Simulation summary

TaNbC [P3m1], neutral B interstitial, 27-atom cell; LAK; density of states within about 0.4 eV of the Fermi level 0.320 states/eV per atom